At the r2SCAN on HSE06 geometries level, substitutional C on the O site in baddeleyite-type HfO2 (charge -1, spin 1/2, on the O site with 4 Hf at a mean 2.20 Å, about C1 symmetry, nucleus: Hf with 6 O at 2.04 to 2.27 Å and 1 C at 2.27 Å, 2.27 Å from the atom with the most spin) (remark: this charge is never the stable one; the isotropic part lacks core polarization) shows an isotropic hyperfine coupling constant of ¹⁷⁷Hf of 130 MHz and a ¹⁷⁷Hf dipolar HFC A_dip (A∥ = A_iso + 2A_dip) of 17.5 MHz.